First-principles data

(101)-oriented alpha-cristobalite SiO2 with 4.9 Q3 Si-OH surface sites per nm², band of the bend of OH bonded to Si (one mode per cell) at the reacting site after the step Hf-O-H* + Hf(NMe2)4 → Hf-O-Hf(NMe2)3* + HNMe2 (earlier: HfCl4 binds at O-H and loses Cl as HCl, then H2O replaces the grafted group's Cl with OH, releasing HCl (three times)), 1.6 nm² per periodic cell / r2SCAN+rVV10 (remark: not checked against measurements; the product may have lower forms) / infrared intensity per cell for polarization perpendicular to the surface 11 km/mol